Calculated properties

the gas-phase ligand exchange VOCl3 + SiH(CH3)3 → VH(O)Cl2 + SiCl(CH3)3 by ωB97M-V//ωB97X-D3(BJ) (remark: not checked against measurements) -> ΔH‡ (298 K, singlet path, vs. separated reactants) 69.1 kJ/mol
gas-phase ligand exchange Ru(Me-amd)2(CO)2 + SiH2I2 → Ru(Me-amd)I(CO)2 + SiH2IN(C(CH3)(NCH3))(CH3), Me-amd: N,N'-dimethylacetamidinate by PBE0-D3(BJ)//ωB97X-D3(BJ) (remark: not checked against measurements) -> ΔH‡ (298 K, singlet path, vs. separated reactants) -13.0 kJ/mol
gas-phase abstraction Cu(P(CH3)3)(acac) + O → Cu(CH3C(O)CHC(CH2)O)(P(CH3)3) + OH, acac: acetylacetonate by PW6B95-D3(BJ)//ωB97X-D3(BJ) (remark: the same calculation in ωB97M-V missed its lab check on activation energies; the saddle lies below the separated products) -> activation enthalpy at 298 K relative to the separated reactants on the triplet surface -52.9 kJ/mol
gas-phase abstraction Ru(C2H5)Cp(CO)2 + O → Ru(C2H4)Cp(CO)2 + OH by r²SCAN-D4//ωB97X-D3(BJ) (remark: the same calculation in ωB97M-V missed its lab check on activation energies) -> activation enthalpy at 298 K relative to the separated reactants on the triplet surface -37.4 kJ/mol
the gas-phase ligand exchange NiCl2 + SiH(CH3)3 → NiHCl + SiCl(CH3)3 by PW6B95-D3(BJ)//ωB97X-D3(BJ) (remark: not checked against measurements; the saddle lies below the separated products) -> activation enthalpy at 298 K relative to the separated reactants on the triplet surface 29.5 kJ/mol
vapor-phase conversion of RhCl3 into RhHBrCl3 via HBr oxidative addition by CCSD(T)//ωB97X-D3(BJ) (remark: the same calculation in ωB97M-V missed its lab check on activation energies; a ground state's spin is unsure; its basis overbinds saddles with such heavy atoms, so the barrier is probably too low) -> activation enthalpy at 298 K relative to the separated reactants on the triplet surface 63.7 kJ/mol
WCl5 + HBr → WBrCl4 + HCl (gas-phase protonolysis) by ωB97M-V//ωB97X-D3(BJ) (remark: this method missed its lab check on activation energies; strong spin-orbit coupling is left out) -> enthalpy of activation at 298 K (doublet pathway, from separated reactants) 11.6 kJ/mol
insertion reaction SiCl(CH3)3 + GeH2 → CH3GeH2SiCl(CH3)CH3 in the gas phase by r²SCAN-D4//ωB97X-D3(BJ) (remark: the same calculation in ωB97M-V missed its lab check on activation energies) -> ΔH‡ (298 K, singlet path, vs. separated reactants) 51.4 kJ/mol
the gas-phase oxidative addition Mo(EtCp)2 + NH3 → MoH(EtCp)2(NH2) by PW6B95-D3(BJ)//ωB97X-D3(BJ) (remark: the same calculation in ωB97M-V missed its lab check on activation energies) -> ΔH‡ (298 K, singlet path, vs. separated reactants) 59.2 kJ/mol
vapor-phase conversion of Ga(C2H5)3 and NH2 into Ga(CH3CH)(C2H5)2 and NH3 by an abstraction mechanism by PW6B95-D3(BJ)//ωB97X-D3(BJ) (remark: the same calculation in ωB97M-V missed its lab check on activation energies) -> enthalpy of activation at 298 K (doublet pathway, from separated reactants) -18.3 kJ/mol
W(CH3)5F + HF → W(CH3)4F2 + CH4 (gas-phase protonolysis) by r²SCAN-D4//ωB97X-D3(BJ) (remark: the same calculation in ωB97M-V missed its lab check on activation energies) -> ΔH‡ (298 K, singlet path, vs. separated reactants) -3.9 kJ/mol
protolytic ligand substitution of WBr5(g) with CH3CH(CH3)OH(g) that produces W(CH3CH(CH3)O)Br4(g) and releases HBr(g) by PBE0-D3(BJ)//ωB97X-D3(BJ) (remark: the same calculation in ωB97M-V missed its lab check on activation energies; strong spin-orbit coupling is left out) -> enthalpy of activation at 298 K (doublet pathway, from separated reactants) -16.6 kJ/mol
Ta(NH2)2Cl3 + NH3 → Ta(NH2)3Cl2 + HCl (gas-phase protonolysis) by ωB97M-V//ωB97X-D3(BJ) (remark: this method missed its lab check on activation energies; the saddle lies below the separated products) -> ΔH‡ (298 K, singlet path, vs. separated reactants) 35.9 kJ/mol
vapor-phase conversion of IrH(PF3)3 into IrH2(NH2)(PF3)3 via NH3 oxidative addition by r²SCAN-D4//ωB97X-D3(BJ) (remark: the same calculation in ωB97M-V missed its lab check on activation energies; the saddle lies below the product; strong spin-orbit coupling is left out) -> ΔH‡ (298 K, singlet path, vs. separated reactants) 72.1 kJ/mol
the gas-phase oxidative addition RhH(PF3)3 + NH3 → RhH2(NH2)(PF3)3 by PBE0-D3(BJ)//ωB97X-D3(BJ) (remark: the same calculation in ωB97M-V missed its lab check on activation energies; the saddle lies below the product) -> ΔH‡ (298 K, singlet path, vs. separated reactants) 121.3 kJ/mol
SiH(CH3)2(OH) + H2O → SiH(CH3)(OH)2 + CH4 (gas-phase protonolysis) by CCSD(T)//ωB97X-D3(BJ) (remark: the same calculation in ωB97M-V missed its lab check on activation energies) -> ΔH‡ (298 K, singlet path, vs. separated reactants) 171.0 kJ/mol